Simulation summary

tetragonal KTlMg$_{2}$F$_{6}$ in P4/mmm by r2SCAN => E_above_hull 0.0 meV/atom, cohesive energy 4.49 eV/atom, mass density 5.15 g/cm³, ΔH$_{f}$ (incl. SOC) -3.303 eV/atom